According to r2SCAN+rVV10, monoclinic BAsO₃Se (P2₁) has a magnetic moment per atom of 0.0 μ_B/atom.